Computed values

According to LDA, a sheet of LiGaSSe (on the lattice of InGaSSe) (remark: doubtful) has an electron affinity of 3.6 eV. According to LDA, a sheet of ZrSSe (remark: doubtful) has an electron affinity of 5.3 eV. According to r2SCAN, a sheet of Si3H has an electron affinity of 3.7 eV. According to PBEsol, a sheet of CPH6F (remark: doubtful) has an electron affinity of 2.6 eV. According to r2SCAN+D3(BJ), a sheet of BiSbSe3 (remark: doubtful) has an electron affinity of 4.9 eV. According to HSE06, a sheet of SnBi2Te4 has an electron affinity of 4.2 eV. At the PBE level, a sheet of Ga2TeSe (-1% uniaxial strain along a shortest lattice vector) (remark: doubtful) shows an electron affinity of 4.3 eV. According to RPBE, a sheet of NbMo2ReS8 (isotropic in-plane strain of +2%) has an electron affinity of 4.5 eV. According to PBEsol, a sheet of Ge4S5Se3 (on the lattice of Sn4S5Se3) (remark: doubtful) has an electron affinity of 6.0 eV. According to PBEsol, a sheet of InSbTe3 (isotropic in-plane strain of -1%) (remark: doubtful) has an electron affinity of 4.5 eV. At the PBE level, a sheet of Sc2PCl2I shows an electron affinity of 3.7 eV. At the HSE06@PBE level, a sheet of MgP2SnS6 (-0.8% biaxial strain in its plane) shows an electron affinity of 3.5 eV. According to PBE, a sheet of Bi2Se2Te (isotropic in-plane strain of -2%) has an electron affinity of 4.6 eV. At the HSE06@PBE level, a sheet of CdI2 (isotropic in-plane strain of -1%) shows an electron affinity of 3.6 eV. At the LDA level, a sheet of Cd2ZnCl6 (isotropic in-plane strain of +3.6%) shows an electron affinity of 4.1 eV. According to HSEsol, a sheet of Hf3SnS8 has an electron affinity of 6.4 eV. According to PBE, a sheet of O3Br has an electron affinity of 7.2 eV. According to PBEsol, a sheet of Bi3GaTe6 (cell parameters taken from Bi3SbTe6) has an electron affinity of 4.9 eV. At the revPBE level, a sheet of WTe2 shows an electron affinity of 3.6 eV. At the LDA level, a sheet of MoSe2 (-1.2% uniaxial strain in its plane, at right angles to a shortest lattice vector) shows an electron affinity of 3.8 eV. At the PBE level, a sheet of BiInSb2Te6 (remark: doubtful) shows an electron affinity of 4.6 eV. At the PBE level, a sheet of GeS2 shows an electron affinity of 4.3 eV. According to PBE, a sheet of Sc2Sb2SeS3Te2 (remark: doubtful) has an electron affinity of 4.6 eV. According to PBE, a sheet of BiIn2SbTe6 (remark: doubtful) has an electron affinity of 5.1 eV.